Simulation summary

Pt-Pd compound PtPd2 [No. 63], lattice fixed to that of PtNi2 | PBEsol (remark: without LO-TO splitting) | ω_max(Γ) 338 cm^-1